{"compound": "o-hafnia", "space_group": "#29", "system": "F on the O site (F_O), on the O site with 3 Hf neighbours at a mean 2.10 Å, net spin 0 μB at charge +1 and 1 μB at charge 0", "method": "HISS", "remark": "one charge is never the lowest (negative U); such values missed their lab check", "vertical absorption energy for exciting an electron from the defect at charge 0 to the conduction band [eV]": 1.95, "Eem for hole capture at q = 0 (vertical, if radiative) [eV]": 5.02}
{"compound": "bixbyite In2O3", "space_group": "Ia-3", "system": "interstitial O, net spin 1 μB at charge -1 and 0 μB at charge -2", "method": "HISS", "remark": "one charge is never the lowest (negative U); such values missed their lab check", "vertical absorption energy for exciting an electron from the defect at charge -2 to the conduction band [eV]": 2.42}
{"compound": "low quartz (silica)", "system": "interstitial Ir (Ir_i), net spin 0 μB at charge -1 and 1 μB at charge -2, in a metastable form at charge -2", "method": "DFT-HSE06", "remark": "such energies were too low in their lab check", "vertical absorption energy for exciting an electron from the defect at charge -2 to the conduction band [eV]": 1.67, "Eem for hole capture at q = -2 (vertical, if radiative) [eV]": 6.16}
{"compound": "Si (silicon)", "system": "Ge–vacancy pair (Va_Si–Ge_Si), net spin 1 μB at charge -1 and 0 μB at charge -2, in a metastable form at charge -1", "method": "HISS", "remark": "such values missed their lab check", "vertical absorption energy for exciting an electron from the defect at charge -2 to the conduction band [eV]": 0.52, "Eem for hole capture at q = -2 (vertical, if radiative) [eV]": 0.90}